isolated Mg⁰–Lu⁰ atom pair, lowest-energy spin-unrestricted solution found
functional: scalar-relativistic r²SCAN
expectation value of S² at a separation of 0.6 Å: 0.75
expectation value of S² at a separation of 0.7 Å: 0.76
expectation value of S² at a separation of 0.8 Å: 0.76
expectation value of S² at a separation of 0.9 Å: 3.81
expectation value of S² at a separation of 1 Å: 3.84
expectation value of S² at a separation of 1.1 Å: 3.78